{"compound": "LiZnPS4", "space_group": "I-4", "method": "r2SCAN", "electron effective mass m_n* (density of states) [mₑ]": 1.4, "conduction band effective density of states N_c at 300 K [per cm³]": 4.3e+19, "energy separation between the two lowest conduction bands [eV]": 0.96, "hole mass [mₑ]": 1.2, "hole DOS effective mass [mₑ]": 1.9, "valence-band effective DOS at 300 K [per cm³]": 6.4e+19}